First-principles data

| Formula | Symmetry | Case | Functional | Result |
|---|---|---|---|---|
| Al₄CuAg₂Rh | P3m1 | - | r²SCAN | density of states within about 0.2 eV of the Fermi level 0.232 states/eV per atom |
| fluorite-type In₂Pt | - | -1.2% biaxial strain parallel to (111) | GGA-PBEsol | density of states within about 0.2 eV of the Fermi level 0.376 states/eV per atom; mean Fermi velocity 11.39 10⁵ m/s; energy relative to the unstrained cell 2.981 meV/atom; mean in-plane stress, positive in tension -1.701 GPa |
| InPdPtSc | F4̄3m | - | HSE | density of states within about 0.2 eV of the Fermi level 0.376 states/eV per atom; mean Fermi velocity 8.487 10⁵ m/s; shear modulus (Hill average) 43.45 GPa; Young's modulus (Hill average) 118.3 GPa; Poisson's ratio (Hill average) 0.361 |
| Cu₄BaAs₂ | R3̄m | - | OFR2 | density of states within about 0.2 eV of the Fermi level 0.268 states/eV per atom |
| ZnCu₂Au | I4̄m2 | - | r²SCAN | density of states within about 0.2 eV of the Fermi level 0.279 states/eV per atom; mean Fermi velocity 11.73 10⁵ m/s; Drude plasma energy (mean over directions) 8.753 eV; Drude plasma energy (in the basal plane) 8.464 eV; Drude plasma energy (along c) 9.306 eV; resistivity times mean free path, ρλ (mean over directions) 7.786 10⁻¹⁶ Ω m² |
| WPd2 | I4/mmm | - | DFT-LDA | density of states within about 0.2 eV of the Fermi level 0.709 states/eV per atom; mean Fermi velocity 1.884 10⁵ m/s |
| Zr₃SSeTe₄ | P3m1 | - | r²SCAN | density of states within about 0.2 eV of the Fermi level 0.149 states/eV per atom |
| Ga₃CoY₂ | Cm | constrained to the Y₂CoSn₃ lattice | N12 | density of states within about 0.2 eV of the Fermi level 0.837 states/eV per atom |
| WC-type ZrS | P-6m2 | +2% biaxial strain in the (10-10) plane, other dimensions held | DFT-LDA | density of states within about 0.2 eV of the Fermi level 0.119 states/eV per atom; energy relative to the unstrained cell 15.38 meV/atom; mean in-plane stress, positive in tension 7.129 GPa |
| Ga₄InP₂Sb₃ | R3m | - | r²SCAN | density of states within about 0.2 eV of the Fermi level 0.029 states/eV per atom |
| Mo₃V₃Ge₂Si | P6̄2m | constrained to the Ti₃Mo₃Ge₂Si lattice | HSE12s | density of states within about 0.2 eV of the Fermi level 0.273 states/eV per atom |
| PdSn | P63/mmc | - | rSCAN | density of states within about 0.2 eV of the Fermi level 0.467 states/eV per atom; mean Fermi velocity 8.111 10⁵ m/s |
| Sn₄CGe₃ | Amm2 | - | r²SCAN | density of states within about 0.2 eV of the Fermi level 0.225 states/eV per atom |
| SnAlS₂ | R3̄m | - | HSE | density of states within about 0.2 eV of the Fermi level 0.147 states/eV per atom |
| Ni₅Ta | C2/m | - | optB86b-vdW | density of states within about 0.2 eV of the Fermi level 0.789 states/eV per atom |
| CuBaGe₃ | I4mm | constrained to the BaAuGe₃ lattice | r2SCAN+SOC | density of states within about 0.2 eV of the Fermi level 0.258 states/eV per atom |